At the RPBE + transition-state theory with a kT/h prefactor level, a Ga dangling bond (backed by three N) near the interface of SiO2 on the polar faces of Al0.25Ga0.75N (0.6 Å into the Al0.25Ga0.75N from interface 1, the metal face, (0001), of Al0.25Ga0.75N against SiO2, total charge 0, reaction: among the atoms of Ga• + H2S, a step that breaks Ga-O and S-H and forms Al-S, Ga-O and O-H) (remark: one path at one site in one model; a more direct path may be much lower; not checked against measurements) shows a log10 of the zero-point-corrected forward rate per second (at 125 °C) of 3.7, a log10 of the zero-point-corrected forward rate per second (at 400 °C) of 7.7, a log10 of the zero-point-corrected reverse rate per second (at 125 °C) of 0.4 and a log10 of the zero-point-corrected reverse rate per second (at 400 °C) of 5.7. At the r2SCAN + transition-state theory with a kT/h prefactor level, near-interface trivalent silicon (two Si back bonds, one O back bond), SiO₂ on Si(001) (1.2 Å into the Si from interface 1, total charge 0, reaction: Si-H + HCl → Si-Cl + H2) (remark: one path at one site in one model; the reactants have a lower arrangement; not checked against measurements) shows a log10 of the zero-point-corrected forward rate per second (at 125 °C) of 2.7 and a log10 of the zero-point-corrected forward rate per second (at 400 °C) of 7.1. According to HSE06 + transition-state theory with a kT/h prefactor, an N dangling bond (backed by two Si) near the interface of Si₄O₅N₂ on Si(001) (3.7 Å into the amorphous Si4O5N2 from interface 2, total charge +1, reaction: N-H → bare N + H on a nearby anion) (remark: one path at one site in one model; a carrier stays in the bands, so the reacting atoms have another charge; not checked against measurements) has a log10 of the zero-point-corrected forward rate per second (at 125 °C) of -23.4 and a log10 of the zero-point-corrected forward rate per second (at 400 °C) of -8.3. At the HISS + transition-state theory with a kT/h prefactor level, near-interfacial V_O in model 2 of an amorphous HfO₂/SiO₂ bilayer, both layers amorphous (5.3 Å into the amorphous SiO2 from interface 1, total charge 0, reaction: Si-Si + HF → Si-F + H-Si) (remark: one path at one site in one model; not checked against measurements) shows a log10 of the zero-point-corrected forward rate per second (at 125 °C) of -3.4, a log10 of the zero-point-corrected forward rate per second (at 400 °C) of 3.5, a log10 of the zero-point-corrected reverse rate per second (at 125 °C) of -31.5 and a log10 of the zero-point-corrected reverse rate per second (at 400 °C) of -13.1.